Computed values

Q: What does transition-state theory on r2SCAN+rVV10 (no better than guessing on published processes) give for the initial uptake of bis(cyclopentadienyl)dimethylhafnium after the inhibitor acetylacetone (enol) (100 Pa; a full layer wherever it stays) on bare W(110) versus amorphous Si3N4 with 4.3 NH2 and 4.3 NH per nm² (precursor pressure of 10 Pa) (remark: this method missed its lab check on sticking probabilities; first steps on ideal surfaces, not a film's selectivity; one patch of a glass that a learned potential made; the slab has a lower form; this approach missed its lab check on selectivity; uptake on W(110) is rough)?
A: The orders of magnitude by which uptake on W(110) is faster than on Si3N4 at 150 °C is -18.8, the orders of magnitude by which uptake on W(110) is faster than on Si3N4 at 250 °C is -15.4 and the orders of magnitude by which uptake on W(110) is faster than on Si3N4 at 350 °C is -13.2.